Calculated properties

[r2SCAN] MgSc4Al5 (P4/mmm), (110) surface, 8.9 Å film: workfunction = 3.67 eV
[AM05] Ag4Zn (C2/m), (110) surface, 10.2 Å film: workfunction = 3.84 eV
[PBEsol] CrB-type YGe (Cmcm), (110) face, d_slab = 3.9 Å: workfunction = 2.75 eV
[PBEsol] intermetallic WRh3 (Pm-3m), (311) face, d_slab = 10.4 Å: workfunction = 4.65 eV
[HSE03] TaMo2C (tantalum molybdenum carbide) (P63/mmc), (11-20) face, d_slab = 7.5 Å: workfunction = 3.85 eV
[r2SCAN+SOC] Sc3SeS2 (Immm), (100) surface, 5.5 Å film: workfunction = 2.82 eV
[r2SCAN+rVV10] Ta2NiSi2 (tantalum nickel silicide) (C2/m), (001) face, d_slab = 8.0 Å: workfunction = 4.17 eV
[r2SCAN+SOC] L12 TiIr3 (Pm-3m), (311) face, d_slab = 5.8 Å: workfunction = 4.56 eV
[PBEsol] Ti5Ni6Al (Immm), (001) surface, 17.9 Å film: workfunction = 4.09 eV
[r2SCAN] ScZrTe (scandium zirconium telluride) (P4/nmm), (001) face, d_slab = 7.9 Å: workfunction = 2.73 eV
[PBEsol] intermetallic La3NiSn (P63/mmc), (10-10) face, d_slab = 12.8 Å: workfunction = 3.09 eV
[r2SCAN] intermetallic BaPb3 (R-3m), (0001) face, d_slab = 14.3 Å: workfunction = 3.19 eV